Calculated properties

According to one-shot HSE06 on r2SCAN+rVV10 orbitals and geometries, a free-standing (101) film of 6 cation layers cut from tetragonal (P42/nmc) ZrO2 (indexed on a 3.6 × 3.6 × 5.2 Å cell, bare, doped with 1 La for Zr and 1 F for O per 45 Å² cell, dopants in the outermost cation layer) (remark: the same calculation in r2SCAN+rVV10 missed its lab check) has a dopant segregation energy (mid-film reference, negative when segregation is favored) of -2.003 eV per La. At the PBEsol ΔSCF on r2SCAN geometries level, a W atom (bonded to 1 O at 2.29 Å and 11 W at 2.72 to 3.32 Å; 2.9 Å from the defect's centre; 1.4 Å into the electrode from the electrode's outer plane that the polarization points towards) at a W vacancy (in the electrode's outer plane that the polarization points towards) in a stack of W(001)/o-Hf0.5Zr0.5O2/W(001) heterostructure with excess O at an areal density of 6.0 nm⁻² (remark: atoms' shifts narrowly missed their lab check; one small model of the interface; the stack has a lower, rebuilt form; includes a wider rearrangement of the stack; atoms move off their sites) shows a W 4f7/2 BE (vs. EF, calibrated to one measured line) of 31.26 eV, a W 4f core-level shift relative to the mean binding energy inside the defect-free electrode of 0.21 eV, an initial-state part of ΔEB(W 4f) w.r.t. the mean EB of interior electrode sites with the defect absent of 0.28 eV and a final-state contribution to the W 4f core-level shift relative to the mean line inside the electrode without the defect of -0.07 eV. At the HISS level, a triply Si-backbonded Si dangling-bond defect with additional Br close to where HfO2 meets the (001) face of silicon (0.6 Å deep in Si, interface 1, top HfO2/Si(001) interface) (remark: one site in one model; the site was built around H, so may be tight; a lower structure may be missing; not checked against measurements) shows an energy released on binding a free Br atom, with the defect in charge state 0 both before and after of 2.23 eV, a dissociation energy to release a free Br atom with the Fermi level at midgap of Si (positive if bound) of 2.23 eV and an Eb vs. free Br atom (EF = EC of Si, positive if bound) of 2.01 eV. At the HSE06 ΔSCF on r2SCAN+rVV10 geometries level, a C atom (in a molecule with no bond to the surface; bonded to N and 3 C; one of 2 alike) of intact adsorbed Mo(NtBu)2(NMe2)2 on α-cristobalite SiO2(101) with OSiMe3 and OH coverages of 2.4 and 2.4 nm⁻² (surface concentration Γ = 0.61 nm⁻²) (remark: not checked against measurements; one of several forms of this termination) shows a core-level C 1s binding-energy shift (relative to C bonded to N and 3 C in gaseous Mo(NtBu)2(NMe2)2) of -0.70 eV. According to ωB97X-D3(BJ), gaseous Sb(N(CH3)2)2(SiH3) has a dipole moment of 1.15 D. According to LAK on r2SCAN geometries, a Ga atom (neighbours O at 1.82, 1.87, 1.97 and 1.98 Å; nearest metal Ga at 2.67 Å; 3.84 Å from the defect) at an O vacancy (charge +1; the missing O was bonded to 3 Ga; nearest metals Ga at 1.9 Å, Ga at 2.2 Å, Ga at 3.1 Å, Ga at 3.1 Å and Ga at 3.2 Å) in am-Ga2O3 (remark: a learned potential made the glass; this form is never the stable one in HSE06) has a s-orbital spin population in the atom's PAW sphere of 0.038 electrons, a p-projected spin density integrated over the atomic PAW sphere of 0.044 electrons and a d contribution to the atomic spin moment inside the PAW sphere of 0.013 electrons. At the HSE level, the W_i defect in tetragonal MgF2 (remark: a lower state may be missing; a further charge may be stable; the carriers may be the host's own; a charge may not be stable; this method missed its lab check) shows a highest stable defect charge state of 5 e. At the r2SCAN ΔSCF on r2SCAN+rVV10 geometries level, an F atom (in F5Mo; bonded to Mo; F-Mo 1.85 Å) of reacted MoF6 (split into F5Mo (on Hf and O) and F (on Hf)) on fluorinated monoclinic HfO2(001) with 7.6 × 10¹⁴ bridging F atoms/cm² (surface concentration Γ = 0.95 nm⁻²) (remark: not checked against measurements; one of several forms of this termination; the surface is metastable, as it has a lower form; other products may be lower) shows an initial-state contribution to the fluorine 1s chemical shift from fluorine bonded to molybdenum in MoF6 vapour of -0.75 eV. At the r2SCAN ΔSCF on r2SCAN+rVV10 geometries level, a surface O atom (bonded to H and Zr; accepting an H bond from O; 0.4 Å above the adsorbate-free surface's top heavy atom) beside reacted dicobalt hexacarbonyl tert-butylacetylene (rearranged) on hydroxylated monoclinic ZrO2(-111), with 4.5 bridging OH per nm² (coverage 0.75 per nm²) (remark: its lab check passed, but had no case like this; other products may be lower) shows an O 1s core-level binding energy (CLBE, from the surface's pre-adsorption vacuum level, aligned to one measured peak) of 535.23 eV, an oxygen 1s core-electron binding energy shift (ΔCEBE) from the same level in the substrate of 0.57 eV, an initial-state term of ΔEB(O 1s) relative to the substrate line of -0.39 eV and a final-state relaxation term in BE(O 1s) − BE(substrate O 1s) of 0.96 eV. At the r²SCAN level, an O atom (bonded to 2 In and 2 Zn; 3.59 Å from the defect) at an O vacancy (charge +2; the missing O was bonded to 1 In and 4 Zn; nearest metals Zn at 2.0 Å, Zn at 2.1 Å, Zn at 2.3 Å, In at 2.4 Å and Zn at 3.0 Å) in a-In-Zn-O (cation ratio In:Zn = 1:3) (remark: not checked against measurements; a learned potential made the glass; includes a lasting rearrangement of the glass; without the cell's charged background, about 0.2 eV higher per unit of positive charge; with the core hole its sign may differ) shows an O 1s binding energy shift in the initial-state approximation, relative to the O mean in the pristine film of 0.27 eV and an initial-state O 1s core-level binding energy shift relative to the same atom in the defect-free structure of 0.13 eV. According to HSE06 on r2SCAN geometries, an O atom (bonded to 2 Ga and 1 Zn; 2.68 Å from the defect) at interstitial H (charge +1; as a hydroxyl; nearest metals Ga at 2.5 Å, Ga at 2.6 Å, Ga at 3.1 Å, Ga at 3.4 Å and Ga at 3.5 Å) in a-Ga-Zn-O (cation ratio Ga:Zn = 5:1) (remark: such values missed their lab check; a learned potential made the glass) has a ¹⁷O QCC (C_Q) of 4.76 MHz. According to r2SCAN with HSE06 band edges, the Fe_Nb defect in B-Nb2O5 (space group C2/c) (under the most favourable growth conditions for the dopant, Δμ_Fe = -2.62 eV and Δμ_Nb = -7.36 eV relative to the elemental phases) (remark: not checked against measurements) has a defect formation energy ΔHD,q (q = -2, EF = EV) of 6.01 eV, a defect formation energy ΔHD,q (q = -3, EF = EV) of 9.58 eV and a defect formation energy with EF halfway between the VBM and CBM of 1.95 eV. According to HSE06 on r2SCAN geometries, BAs:S (F-43m, [S] = 2.3×10²¹ cm⁻³, 6.25% of the As sublattice) (periodic dopants in charge state q = 0, undoped lattice parameters from r2SCAN, w/o SOC) (remark: this method missed its lab check; the Fermi level is uncertain) has a Fermi energy measured from the top of the valence band of 2.227 eV. At the optB86b-vdW on r2SCAN geometries level, vacancy-mediated migration of platinum in TiSi2 (space group Cmcm) (on the Ti site, paired with a V_Ti, axes a < c < b) (remark: the same calculation in r2SCAN missed its lab check) shows a diffusion activation energy at constant vacancy concentration of 3.52 eV. According to r²SCAN, an H atom (of a hydroxyl; nearest O at 0.983 and 1.70 Å; its O has Ga at 1.89 Å (which has 3 O), In at 2.22 Å (6 O)) at an O vacancy holding two H (charge +2; as one H on metal and a hydroxyl; the missing O was bonded to 3 Ga; nearest metals Ga at 1.5 Å, Zn at 2.9 Å, Ga at 3.0 Å, Ga at 3.0 Å and Ga at 3.0 Å) in amorphous InGaZnO_x (In/Ga/Zn molar ratio 1/4/1) (remark: such values missed their lab check, which had only other elements; a learned potential made the glass; includes a lasting rearrangement of the glass) has a C_Q (e²qQ/h) of ²H of 0.233 MHz and a quadrupole asymmetry parameter η of 0.09. At the harmonic transition-state theory on rev-vdW-DF2 level, the loss of one H atom from adsorbed CHCHC(CC)CC to the Al/Ru-terminated RuAl(110) surface, leaving CCHC(CC)CC* and H* (remark: this method missed its lab check on barriers) shows a 200 °C forward rate constant, log10(k/s⁻¹) of 11.1, a 300 °C forward rate constant, log10(k/s⁻¹) of 11.6, a 400 °C forward rate constant, log10(k/s⁻¹) of 11.9 and a log10(k_rev/s⁻¹) at 300 °C, per site at unit coverages of 8.4. According to ωB97M-V/SMD//B3LYP-D4, the aqueous cleavage of the Si-O bond of Si(OH)F2-OSiH3 (a cluster model of SiO2) by OH⁻ (2 further explicit waters, etchant at 1 mol/L, associative path) (remark: this method missed its lab check) has an effective activation Gibbs energy at 25 °C (maximum rise above the lowest preceding minimum, reactants included) of 54.3 kJ/mol and a log10 k (Eyring, per bond, k in s⁻¹, 25 °C, 1 M etchant) of 3.3. At the optB88-vdW//rev-vdW-DF2 level, the reaction Al(CH3)(Cp)* → Al(Cp)* + CH3* on Al-terminated NiAl(100) (remark: the same calculation in rev-vdW-DF2 missed its lab check; an adsorbate's ring lies on the surface, and has nearly left its metal; the saddle is mainly another motion than the bond's breaking) shows a forward activation barrier from the adsorbed reactant of 0.64 eV. At the r2SCAN on r2SCAN+rVV10 geometries level, a surface N atom (bonded to H and 2 Si, and to Hf of the adsorbate; 0.7 Å below the adsorbate-free surface's top heavy atom) beside intact adsorbed Hf(NMe2)4 on amorphous Si3N4 with 4.3 F and 4.3 NH per nm² (coverage 0.86 per nm²) (remark: one small patch, and a learned potential made the glass; the surface is metastable, as it has a lower form) shows a ground-state partial charge on N from Bader analysis of -1.96 e and a Bader charge of N with the core hole (hole charge included) of -1.59 e. According to DD-r2SCAN, the Au_Si–Si_i center in Si (spin state with total moment 0 μB for defect charge +1 and 1 μB for defect charge 0) (remark: it has rearranged away from the named sites; one charge is never the lowest (negative U)) has a (1+/0) level relative to the valence band maximum of 0.95 eV and a (1+/0) level's depth below the conduction band minimum of 0.20 eV. According to PBE0-D3(BJ) on r2SCAN+rVV10 geometries, one H2O molecule in Hf2Si2O5N2 in non-crystalline form (most stable location in one simulation box, center-to-nearest-atom distance in undisturbed glass: 2.15 Å, shortest contact: H···O 1.29 Å) (remark: not checked against measurements; a learned potential made the glass; for the intact gas, which may also react with the glass) has an incorporation energy E_inc (free-gas reference, negative means bound) of -0.83 eV. At the detailed balance with unit sticking on rev-vdW-DF2 level, Ni(111) with adsorbed CH3C(CH2)CH3 (remark: this method missed its lab check on binding energies) shows a lg(k_des/s⁻¹) at T = 200 °C of 5.8, a lg(k_des/s⁻¹) at T = 300 °C of 7.8 and a lg(k_des/s⁻¹) at T = 400 °C of 9.2. At the r²SCAN level, C on Si's site with added F near the interface of nitrided SiO2 on the polar faces of 4H-SiC (Si-face 4H-SiC(0001)/nitrided SiO2 interface 1, 5.8 Å on the 4H-SiC side) (remark: one site in one model; shallow levels aren't counted) shows a stable charge state q at EF = EV (4H-SiC) of 1 e and an equilibrium charge state at EF = EC in 4H-SiC of -1 e. At the r2SCAN+rVV10//rev-vdW-DF2 level, the reaction Rh(acac)3(g) + 15/16 Si2H6(g) → Rh(s) + 15/8 SiH3OC(CH3)(CHC(CH3)(O))(g) + 9/8 CHCOH(g) + 1.406 C2H4(g) + 9/16 CO2(g) (acac: acetylacetonate) (remark: this method missed its lab check, putting depositions too far uphill) shows a ZPE-uncorrected reaction energy (electronic energies only) of 3.90 eV, a free energy of reaction, ΔGr, at 200 °C and a partial pressure of 1 bar for each gas of 1.12 eV, a free energy of reaction, ΔGr, at 300 °C and a partial pressure of 1 bar for each gas of 0.59 eV and a free energy of reaction, ΔGr, at 400 °C and a partial pressure of 1 bar for each gas of 0.06 eV. According to harmonic transition-state theory on optB88-vdW//rev-vdW-DF2, the reaction Ir(EtCp)(cod)* → Ir(cyclo[CCH2CH2CHCHCH2CH2CH])(EtCp)* + H* on Ir(211) precovered with 7.7 CO per nm² (1.82 nm² cell, cod: 1,5-cyclooctadiene) (remark: the same calculation in rev-vdW-DF2 missed its lab check on clean surfaces' barriers; the barrier may be too high, as the path starts above the reactants' lowest state; any barrier to entering the layer is left out; may be too fast, as any rise to the separated fragments isn't counted) has a base-10 logarithm of the reaction probability per incident gas molecule at 300 °C, if not blocked by the layer of -3.5. At the LC-ωPBE-D3(BJ)/SMD//B3LYP-D4 level, the aqueous cleavage of the Si-N bond of SiF3-N(CH3)SiH3 (a cluster model of SiCN) by water (helped by H3PO4) (3 further explicit waters, etchant at 1 mol/L, associative path) (remark: this method missed its lab check; no saddle was found, so a constrained structure stands in for it) shows a ΔG of TS5 (Si–N cleavage) vs. separated reactants at 25 °C of 3.7 kJ/mol. According to r²SCAN, a Ga atom (bonded to 5 O; 3.75 Å from the defect) at an O vacancy (charge 0; the missing O was bonded to 4 Zn; nearest metals Zn at 1.4 Å, Zn at 1.4 Å, Zn at 1.7 Å, Zn at 3.1 Å and Zn at 3.4 Å) in a-Ga-Zn-O (cation ratio Ga:Zn = 1:2) (remark: not checked against measurements; a learned potential made the glass; with the core hole its sign may differ) has a Ga 1s binding energy shift in the initial-state approximation, relative to the Ga mean in the pristine film of 0.08 eV and an initial-state Ga 1s core-level binding energy shift relative to the same atom in the defect-free structure of -0.10 eV. According to optB88-vdW//rev-vdW-DF2, dissociation of adsorbed Ni(CH2CHCH2)2 into Ni(CH2CHCH2)(CH2CHCH)* and H* on Ni-terminated δ-Ni2Si(100) (lattice parameters b < a < c) bearing 4.8 I atoms per nm² (1.05 nm² surface supercell) (remark: the same calculation in rev-vdW-DF2 missed its lab check on clean surfaces' barriers; it binds differently on the clean surface) has a ΔETS relative to the clean surface (gas-phase reference for both) of 1.98 eV. At the r²SCAN level, the Y_Al defect in Ti2AlC (space group P63/mmc) (remark: not checked against measurements) shows a dissolution energy of Y with elemental bulk Y and Al as reference states of 1.64 eV. According to HSE, the Rh_i defect in GaN (q = +1, S = 1, approx. C3v) has a combined contribution of all gallium atoms to the net spin magnetisation of 0.08 electrons, a combined contribution of all nitrogen atoms to the net spin magnetisation of 0.52 electrons and a combined contribution of all rhodium atoms to the net spin magnetisation of 1.41 electrons. According to binary-encounter-Bethe (BEB) theory on G0W0 levels//ωB97X-D3(BJ), gaseous c-Si5H10 (name: cyclopentasilane) (remark: not checked against measurements) has a Maxwell-averaged electron ionisation rate coefficient ⟨σv⟩ at Te = 2 eV of 8.5e-16 m³/s, a Maxwell-averaged electron ionisation rate coefficient ⟨σv⟩ at Te = 3 eV of 6.7e-15 m³/s, a Maxwell-averaged electron ionisation rate coefficient ⟨σv⟩ at Te = 5 eV of 4.1e-14 m³/s and a Maxwell-averaged electron ionisation rate coefficient ⟨σv⟩ at Te = 10 eV of 1.9e-13 m³/s. At the DD-PBE0 on HSE06 geometries level, the Ca_Al–V_O center in α-Al2O3 (space group R-3c) (charge 0, spin 1/2, about C1 symmetry, nucleus: Al with 5 O at 1.76 to 1.98 Å, 3.79 Å from the atom with the most spin) shows an aluminum-27 nuclear quadrupole coupling eQV_zz/h of 6.26 MHz and a N↑ − N↓ in the atom's Voronoi cell of 0.080 electrons.